Computed values

- orthorhombic Ba$_{2}$S$_{6}$SnTe in Pmn2$_{1}$: HSE06 (remark: doubtful: it includes the strain energy of another functional's geometry) energy of mixing from BaTeS3 and BaSnS3 in the Pnma structure 60.12 meV/atom